amorphous ternary oxide containing gallium and zinc in a mole ratio of 1 to 1, Zn atom (with a share of the trapped electrons; neighbours O at 1.97, 2.11 and 2.30 Å; nearest metal Ga at 2.44 Å; 2.33 Å from the defect) at interstitial H (charge -1; as a hydroxyl; nearest metals Zn at 2.2 Å, Zn at 2.3 Å, Ga at 2.4 Å, Ga at 2.5 Å and Zn at 2.6 Å) by r²SCAN (remark: not checked against measurements; a learned potential made the glass; metals trap two of the electrons; includes a lasting rearrangement of the glass; without the cell's charged background, about 0.2 eV higher per unit of positive charge; with the core hole its sign may differ) => initial-state contribution to the Zn 1s binding energy shift from the average over Zn atoms in the defect-free film 1.07 eV, change in the atom's initial-state Zn 1s binding energy on introducing the defect 0.96 eV
clean Ir(111), Ti atom (bonded to 4 Br, and to 4 Ir of the surface) of intact adsorbed TiBr4, adsorption density 0.98 nm⁻² by r2SCAN ΔSCF on r2SCAN+rVV10 geometries (remark: not checked against measurements; less sure for a transition metal in a compound) => Ti 2p3/2 BE shift from Ti with 4 bonded Br neighbors in TiBr4 vapor (WF of the adsorbate-free surface added) -3.47 eV, initial-state Ti 2p3/2 binding energy shift (vs. Ti bound to 4 Br in gaseous TiBr4, work function of the adsorbate-free surface added) -0.55 eV, final-state (FS) term of the Ti 2p3/2 CLS (ref. Ti bound to 4 Br in TiBr4 gas, adsorbate-free surface WF added) -2.92 eV
the aqueous cleavage of the Si-O bond of Si(OH)2F-OSi(OH)3 (a cluster model of SiO2) by HF2⁻, no further explicit waters, etchant at 1 mol/L, associative path by DLPNO-CCSD(T)/CBS//B3LYP-D4 plus ωB97M-V/SMD solvation (remark: this method missed its lab check; with so few waters the separated reactants lie too high, so the etchant seems too reactive) => free energy of the pre-reaction complex with respect to the isolated reactants at 25 °C -15.8 kJ/mol, ΔG_TS1 relative to the sum of the isolated reactants (Si–F bond making, T = 25 °C) 4.3 kJ/mol, ΔG(separated reactants → intermediate adduct) at 25 °C -16.6 kJ/mol, ΔG(separated reactants → TS2) for Si–O bond cleavage with transfer of hydrogen at 25 °C 22.8 kJ/mol, relative Gibbs energy of the post-reaction complex (25 °C, separated reactants as zero) -40.9 kJ/mol
gas-phase dissociation TeMe(NEt2)⁻ (in loosely held pieces) → Te(NEt2)⁻ + CH3 by ωB97M-V//ωB97X-D3(BJ) (remark: not checked against measurements) => dissociation energy D_0 0.80 eV
orthorhombic HfO2 (Pca2_1, No. 29), F–H defect pair (F_O–H_i), charge -1, spin 1/2, on the O site with 3 Hf at a mean 2.10 Å, about C1 symmetry, nucleus: F with 1 H at 2.09 Å and 4 Hf at 2.09 to 2.67 Å, part of the defect, 2.54 Å from the atom with the most spin by HSE06 (remark: this charge is never the stable one; the electron may be partly the host's own; in a test radical the isotropic part was over 25% off the all-electron value) => smallest-magnitude principal value of the ¹⁹F hyperfine tensor 40.5 MHz, principal fluorine-19 hyperfine coupling of intermediate magnitude 42.0 MHz, principal fluorine-19 hyperfine coupling of greatest magnitude 106 MHz, core-electron contribution A1c to the ¹⁹F Fermi contact term -10.7 MHz
amorphous multicomponent oxide with In, Ga and Zn cations in a mole ratio of 5:1:3, O atom (neighbours Zn at 1.89 Å (which has 4 O), Zn at 2.01 Å (4 O), Zn at 2.02 Å (4 O), In at 2.31 Å (5 O); 3.3 Å from the defect) at an O vacancy (charge +2; the missing O was bonded to 2 In and 2 Zn; nearest metals In at 2.1 Å, Zn at 2.4 Å, In at 2.5 Å, Zn at 2.7 Å and Zn at 2.9 Å) by HSE06 on r2SCAN geometries (remark: such values missed their lab check; a learned potential made the glass; includes a lasting rearrangement of the glass) => ¹⁷O quadrupolar coupling constant C_Q 4.45 MHz, quadrupolar asymmetry 0.63
bare 4H-polytype SiC(11-20), surface C atom (bonded to 3 Si, and to C of the adsorbate; 0.1 Å above the adsorbate-free surface's top heavy atom) beside intact adsorbed acetylacetone (enol), adsorption density 0.93 nm⁻² by r2SCAN ΔSCF on r2SCAN+rVV10 geometries (remark: at best metastable, as a reacted form is lower) => C 1s binding energy (referenced to the vacuum level of the adsorbate-free surface, calibrated to one measured line) 288.90 eV, C 1s binding energy shift relative to the substrate peak 1.09 eV, initial-state contribution to the C 1s core-level shift relative to the substrate peak 1.08 eV, final-state component of the C 1s CLS (referenced to the substrate line) 0.01 eV
amorphous SiO2 with 4.1 OH per nm², band of the Hf-O stretch of OH bonded to Hf (mixed with the motion of the slab's own bonds; the higher in wavenumber of 2 such; one mode per cell) at the reacting site before the step O-H* + O-Hf(OH)3* → (O)2Hf(OH)2* + H2O (earlier: HfCl4 binds at O-H and loses Cl as HCl, then H2O replaces the grafted group's Cl with OH, releasing HCl (three times)), 1.5 nm² cell by PBEsol (remark: one small patch, and a learned potential made the glass) => mean bond length ⟨r⟩ of the stretching bonds 1.916 Å
hydroxylated α-Al2O3(0001) (15.3 bridging OH/nm²), O atom (in C3H7AlO; bonded to C and Al) of the adsorbed product of the step O-H* + O-AlMe(OiPr)* → (O)2Al(OiPr)* + CH4 (earlier: AlMe2(OiPr) monomer binds at O-H and loses Me as CH4), adsorption density 0.73 nm⁻² by HSE06 ΔSCF on r2SCAN+rVV10 geometries (remark: not checked against measurements; the product may have lower forms) => O 1s core-level shift with respect to O bound to C and Al in gaseous dimethylaluminum isopropoxide -2.01 eV
4H-SiC (space group P6₃mc) with 1.56% of the C atoms replaced by Ti (7.6×10²⁰ cm⁻³), periodic neutral impurity centers of C1h symmetry, pseudo-cubic site with a first shell of 4 Si, pristine r2SCAN lattice vectors, non-SOC calculation by HSE06 on r2SCAN geometries (remark: this method missed its lab check; other states lie between the host-like edges) => calculated ΔEg on doping (host-like band edges) 0.157 eV
ring fragment cyclo[CH(SiCl2)CHCHCHCH] adsorbed on the Si-terminated Mo5Si3(110) facet by optB88-vdW//rev-vdW-DF2 (remark: the same calculation in rev-vdW-DF2 missed its lab check) => formation energy relative to HCl(g), SiH4(g), CH4(g) and H2(g) 2.04 eV
cubic Nb (Im-3m, No. 229), one chlorine atom captured by a single vacancy, Cl coordinated by 5 Nb by RPBE on rescaled r2SCAN geometries (remark: not checked against measurements) => binding energy of interstitial chlorine to the vacancy excluding ZPE (positive for attraction) 2.66 eV, Cl–vacancy binding energy (relative to interstitial Cl, positive for attraction, with r2SCAN ZPE correction) 2.69 eV
α-quartz GeO2, Ge-site Cd by DD-RSH-CAM (remark: not converged with the cell's size; the host's gap may be too wide) => ε(3+/+) − Ev 3.41 eV, Ec − ε(3+/+) 4.96 eV
cubic W (Im-3m, No. 229), atomic F_ads on the (110) face, F adsorbed in the middle of the terrace on unreconstructed vicinal (5 4 -1), binding to 1 terrace W, 11.6 Å wide terraces, one F every 8.2 Å along the [1-11] step direction by PBEsol => height relative to the unrelaxed terrace 2.09 Å, closest F-W contact 1.89 Å
amorphous ternary oxide containing indium and gallium in a mole ratio of 1 to 5, O atom (bonded to 2 In and 1 Ga; 3.08 Å from the defect) at an O vacancy (charge +2; the missing O was bonded to 1 In and 2 Ga; nearest metals Ga at 1.9 Å, In at 2.2 Å, Ga at 2.3 Å, Ga at 3.2 Å and Ga at 3.3 Å) by LAK on r2SCAN geometries (remark: such values missed their lab check; a learned potential made the glass) => ¹⁷O quadrupolar coupling constant C_Q 4.47 MHz
HfZrO4 (Pc, No. 7), La–Sc defect pair (La_Hf–Sc_Hf), polar orthorhombic phase, Hf and Zr in alternate (001) planes, charge -1, spin 1/2, about C1 symmetry, nucleus: Sc with 7 O at 2.06 to 2.31 Å, part of the defect, 2.1 Å from the atom with the most spin by HSE06 (remark: this charge is never the stable one) => local spin population from Voronoi analysis -0.011 electrons, PAW-sphere s spin population of the atom -0.002 electrons, p-orbital spin population in the atom's PAW sphere -0.002 electrons, Nd↑ − Nd↓ in the atom's PAW sphere -0.010 electrons